{"compound": "tetragonal CrSr₂O₂Cl₂", "space_group": "I4/mmm", "system": "at the lattice parameters of Sr₂CoO₂Cl₂", "method": "DFT-r2SCAN", "lowest optical phonon frequency at Γ (imaginary shown as negative) [cm-1]": 96.97}